Simulation summary

DFT (r2SCAN) run on Sc₃Co₂Ge₇ (Cmmm, orthorhombic) finished: 4p orbital population per Ge atom (occupied states) = 2.8, occupied Ge 4p band centre relative to EF = -3.83 eV